Cd3BiBr2Cl [Pm]
functional: DFT (PBEsol)
mean distance from the Bi site to its 4 nearest neighbours: 2.780 Å